At the HSE06 level, Tl2HSBr (P21/m) shows a volume of 29.2 Å³/atom.
According to PBEsol, FePd6Cu2 intermetallic (#69) has a volume of 13.6 Å³/atom.
At the r²SCAN+SOC level, the barium lanthanum zinc silicide BaLaZn2Si2 (#164) shows a volume of 24.6 Å³/atom.
At the HSE06 level, CsIBrF (#139) shows a volume of 37.0 Å³/atom.
According to PET-OMat-S (machine-learned potential), Cu3Ag2Al4 (Imm2) has a volume of 14.7 Å³/atom.
At the HISS level, NbRhNi2 intermetallic (#123) shows a volume of 12.6 Å³/atom.
At the PET-OMat-S (machine-learned potential) level, Pt2CuIn intermetallic (#139) shows a volume of 15.8 Å³/atom.
At the r²SCAN level, TiRhZn (Cmcm) shows a volume of 14.9 Å³/atom.
At the MACE-MPA-0 (machine-learned potential) level, Ca2GeP2 (Cmc21) shows a volume of 22.8 Å³/atom.
At the vdW-DF3-opt1 level, the indium aluminum telluride InAlTe3 (#160) shows a volume of 28.3 Å³/atom.
According to PBEsol, Hf3Ga3AlTl5 (F222) has a volume of 20.2 Å³/atom.
According to PET-OMAD-S (machine-learned potential), the yttrium selenide Y3Se2 (#166) has a volume of 25.5 Å³/atom.
At the r²SCAN level, K3RbCl8F4 (#139) shows a volume of 24.9 Å³/atom.
According to LDA, Sn4Ge10SiC (P1) has a volume of 23.4 Å³/atom.
At the rev-vdW-DF2 level, Ta4Te5S3 (#6) shows a volume of 24.0 Å³/atom.
According to BEEF-vdW, AlGaS2I2 (#7) has a volume of 32.8 Å³/atom.
According to r²SCAN, Cd8ZrTi3O16 (P2) has a volume of 13.5 Å³/atom.
According to HSE06, the lithium titanium nitride Li2TiN2 (#164) has a volume of 8.6 Å³/atom.
At the PBEsol level, Ba2Pt2In (C2/c) shows a volume of 26.5 Å³/atom.
At the HSE06 level, Ag7In3 intermetallic (#12) shows a volume of 19.0 Å³/atom.
At the r²SCAN level, the barium strontium titanium oxide Ba5SrTi4O14 (#38) shows a volume of 14.1 Å³/atom.
According to r²SCAN, the scandium titanium ruthenium silicide Sc2TiRu3Si3 (#38) has a volume of 14.9 Å³/atom.
According to r²SCAN, BaIrGa2 intermetallic (#166) has a volume of 23.7 Å³/atom.
At the r²SCAN level, Nb5V intermetallic (#12) shows a volume of 17.3 Å³/atom.
According to PBEsol, the magnesium vanadium oxide MgV2O5 (#63) has a volume of 12.6 Å³/atom.
At the PET-OMat-S (machine-learned potential) level, InAl2AsSb2 (#44) shows a volume of 29.8 Å³/atom.
According to rVV10, Bi3SbS2Te4 (#6) has a volume of 32.7 Å³/atom.
According to PBEsol, NbMnNiAl (F-43m) has a volume of 13.0 Å³/atom.
At the MACE-MPA-0 (machine-learned potential) level, the lanthanum bismuth telluride La3Bi2Te (#164) shows a volume of 36.2 Å³/atom.
According to PBEsol, Cs2Li3At5 (C2/m) has a volume of 40.2 Å³/atom.
According to r²SCAN, Ta3NbIr2Al6 intermetallic (#156) has a volume of 15.3 Å³/atom.
At the HSE06 level, CdAtCl (#5) shows a volume of 43.4 Å³/atom.